The (131) surface plane of PuBi2 in Cmcm was studied in r2SCAN+rVV10, where its surface energy equals 0.78 J/m2.
The (11-20) surface plane of LaAgZnAs2 in P3m1 was studied in r2SCAN, where its surface energy equals 0.75 J/m2.